DFT results

Crystal; Space group; System; Functional; Calculated band-gap energy [eV]
FeMn; Pm-3m; +3% axial strain along [111] at fixed cross-section; LDA; 0.00
HfTi2NbSi4; Pmmm; +2.4% biaxial strain in the (001) plane, other dimensions held; PBE; 0.00
Al3GaIn2P2N4; P1; -; HSE06@PBE; 2.31
Zn3SSeTe; Cm; -0.8% uniaxial strain parallel to [010]; HSE06@PBE; 1.82
GaIn4PAs4; I4mm; -; BLYP; 0.00
AlInSb2; P-4m2; -; HSE06@PBE; 1.21
TiCrC2; P4/mmm; on the lattice of TiNbC2; LDA; 0.00
Sb8Te3Se9; Pm; -; HSE06; 0.86